DFT results

With optB88-vdW//rev-vdW-DF2, we obtain for the dissociation of adsorbed Ni(CH2CHCH2) into adsorbed Ni and adsorbed CH2CHCH2 on the Al-terminated Ni2Al3(10-11) surface (remark: this method puts whole depositions too far uphill) a Δ_rE for separately adsorbed species of -0.05 eV.
Calculations on an O atom (bonded to 3 In at 2.08 to 2.27 Å) in amorphous 3:2:1 indium-gallium-zinc oxide (defect-free, quenched sample 7) with LAK on r2SCAN geometries (remark: such values missed their lab check; a learned potential made the glass) yield a ¹⁷O quadrupole coupling C_Q (eQV_zz/h) of 3.76 MHz.
With r2SCAN+rVV10, we obtain for substitutional beryllium on the cadmium site (Be_Cd) in CdMg3Te4 [P-43m] (an ordered alloy) a QTAIM charge of the Be atom with the defect in the 0 charge state of 1.56 e.
With DFT-r2SCAN, we obtain for Ag diffusion along the coincident-site Cu(111)/Si3N4(0001) heterointerface (β-Si3N4) (matched at 9:1 surface cells, rotated by 0°, Si3N4 strained by -0.3% and -0.3%) (remark: this method missed its lab check; an idealized interface; may depend on the cell's width) a minimum activation energy over directions, referenced to bulk diffusion of -0.17 eV and an activation energy in the easiest direction minus the bulk value, plus the segregation energy of -0.47 eV.
With r2SCAN with HSE06 band edges, we obtain for substitutional iron on the niobium site (Fe_Nb) in B-Nb2O5 [C2/c] (remark: a charge may not be stable; such peaks were too low in GaN; this method missed its lab check on levels) a PL peak position for radiative electron capture by the 0 charge state of 1.36 eV.
Calculations on acid hydrolysis of the In–N bond in the InN cluster model In(OH)F(H2O)-NHIn(OH)2(H2O) by aqueous H3O⁺ (3 further explicit waters, etchant at 1 mol/L, hydrolysis) with ωB97M-V/SMD//B3LYP-D4 (remark: this method missed its lab check; the change with temperature is unreliable; the metal has fewer neighbors than in many solids, so may react far more easily than its film; the metal may hold too few waters; ωB97M-V's barriers on metals are below measured ones; forms with a further bridge, which can be much lower, were left out) yield a decadic logarithm of the Eyring–Polanyi rate per bond in s⁻¹ at 80 °C with etchant at 1 mol dm⁻³ of 0.9 and a decadic logarithm of the Eyring–Polanyi rate per bond in s⁻¹ at 160 °C with etchant at 1 mol dm⁻³ of 2.9.
Calculations on the aqueous cleavage of the Si-Si bond of SiH(OSiH3)2-SiH3 (a cluster model of silicon's native oxide) by water (helped by H3PO4) (3 further explicit waters, etchant at 1 mol/L, associative path) with ωB97M-V/SMD//B3LYP-D4 (remark: this method missed its lab check; the change with temperature is unreliable) yield a free energy of activation ΔG_act (80 °C, max. rise from reactants or any prior minimum) of 118.4 kJ/mol, a decadic logarithm of the Eyring–Polanyi rate per bond in s⁻¹ at 80 °C with etchant at 1 mol dm⁻³ of -4.6, a free energy of activation ΔG_act (160 °C, max. rise from reactants or any prior minimum) of 135.2 kJ/mol and a decadic logarithm of the Eyring–Polanyi rate per bond in s⁻¹ at 160 °C with etchant at 1 mol dm⁻³ of -3.4.
Calculations on an O atom (neighbours Zn at 1.97 Å (which has 4 O), In at 2.07 Å (5 O), Zn at 2.10 Å (5 O), Zn at 2.41 Å (4 O); 2.37 Å from the defect) at an O vacancy (charge +2; the missing O was bonded to 2 In and 2 Zn; nearest metals Zn at 2.3 Å, Zn at 2.3 Å, In at 2.7 Å, In at 3.0 Å and Zn at 3.0 Å) in amorphous In-Zn-O with In:Zn = 1:2 with LAK ΔSCF on r2SCAN geometries (remark: not checked against measurements; a learned potential made the glass; without the cell's charged background, about 0.2 eV higher per unit of positive charge) yield an E_B(O 1s) − ⟨E_B(O 1s, defect-free film)⟩ of 0.25 eV.
Calculations on one CH4 molecule in amorphous GeS2 (at one cell's bottleneck, centred 2.38 Å from the nearest atom of the undisturbed glass, closest contact H to S 2.37 Å) with rev-vdW-DF2 on r2SCAN+rVV10 geometries (remark: not checked against measurements; a learned potential made the glass; the top is approximate, as no saddle converged) yield an E_TS − E_gas for permeation (TS: highest point of the easiest path through the glass, gas: free-gas reference state) of 0.85 eV and an energy barrier for diffusion along the easiest path through the glass (highest point minus lowest-energy site) of 1.04 eV.
Calculations on the band of the bend of SiH bonded to Ge and two Si (mixed with the bend of SiH bonded to three Si; 2 modes per cell) at the reacting site after the step SiHCl3(g) → SiHCl2* + Cl* (at two bonded surface atoms (bare Ge and bare Ge)) on otherwise hydrogen-covered silicon (110) face (1.3 nm² cell) with DFT-PBEsol (remark: not checked against measurements; the product may have lower forms; rough, from few k-points) yield an I_IR per cell (in-plane, x + y) of 720 km/mol.
With harmonic transition-state theory on optB88-vdW//rev-vdW-DF2, we obtain for the reaction Ru(C2H5)Cp(CO)2* + O* → Ru(C2H5)(CO)2* + cyclo[CH(O)CHCHCHCH]* on Ru(10-15) precovered with 5.9 O per nm² (1.69 nm² cell) (remark: the same calculation in rev-vdW-DF2 missed its lab check on clean surfaces' barriers; the layer rearranges into a higher form than its reference, and a lower one may exist; the barrier may be far too high, as the path may not begin at the reactant's lowest pose; the search may have missed a lower arrangement of the layer; a lower path, on which other bonds change too, may exist; the barrier may be too low, as DFT didn't follow the whole path; a lower path may have been missed; DFT didn't follow the whole path; may be too fast, as any rise to the separated fragments isn't counted) a log10 of the forward rate constant in s⁻¹ at 200 °C, per site at unit coverages of -11.7, a log10 of the forward rate constant in s⁻¹ at 300 °C, per site at unit coverages of -7.3 and a log10 of the forward rate constant in s⁻¹ at 400 °C, per site at unit coverages of -4.3.
With r2SCAN+rVV10, we obtain for a single C atom on suspended monolayer h-BN with a tetravacancy formed by removing one N and its three nearest neighbours, its 6 edge atoms substituted by O (remark: not checked against measurements; the atom pulls one of the sheet's from its place; roughly relaxed, and needn't be a minimum or a saddle) a constrained energy at the widest channel's bottleneck relative to the free atom of 0.16 eV.